{"formula": "an O vacancy in amorphous InGaZnO4 (cooled at 3 K/ps)", "case": "mean over sites", "xc": "DFT-r2SCAN", "remark": "a learned potential made the glass; not checked against measurements", "minimum activation energy for a single vacancy jump, charge state +2 [eV]": 0.72}